Relaxed structures from a DFT study of the aqueous oxidation of the Si-Sb bond of SiH2(OH)-SbH2 (a cluster model of antimony-doped silicon) by HO2⁻; 3 further explicit waters, multistep oxidation

They can include metastable forms and fragments. Learned potentials proposed many of the starting structures.

An intermediate (12 H, 6 O, 1 Sb and 1 Si atoms, charge -1, singlet), relaxed in B3LYP-D4 in a continuum of water:
20
pbc="F F F"
O 1.801 1.34 -1.147
Si 0.624 2.374 -0.684
Sb 2.121 -1.352 1.138
O -0.889 1.623 -0.578
O -1.27 1.085 -1.875
O -1.539 -0.021 1.616
O -0.317 -1.359 -1.637
O -1.971 -2.391 0.292
H 1.953 0.539 -0.559
H 0.762 2.867 0.702
H 0.576 3.443 -1.697
H 3.627 -0.65 1.625
H 1.281 -0.314 2.246
H -0.931 0.134 -1.809
H -0.656 -0.129 2.01
H -1.377 0.56 0.842
H -0.911 -1.819 -0.992
H 0.517 -1.239 -1.138
H -1.548 -3.107 0.791
H -1.853 -1.584 0.853
